Computed values

Crystal & Space group & Theory & Result \\
\hline
Hf3Rh3Ni2B & P-62m & LDA (VWN) & density of states within about 0.4 eV of the Fermi energy 0.469 states/eV per atom \\
MgCr$_2$O$_5$ & Cmcm, orthorhombic & DFT-HSE06 & density of states within about 0.4 eV of the Fermi energy 0.113 states/eV per atom; near-E$_F$ spin polarization 100 %; largest local spin magnetic moment μ$_{spin}$ 1.782 μB \\